Computed values

S segregated at the Σ9 (221)[1-10] symmetric tilt grain boundary in fcc Cu (solute coverage of one atom per 0.77 nm²) was studied in RPBE (remark: the same calculation in r2SCAN missed its lab check), where its segregation energy at the preferred site with respect to the substitutional position in bulk Cu (negative = exothermic) equals -0.60 eV.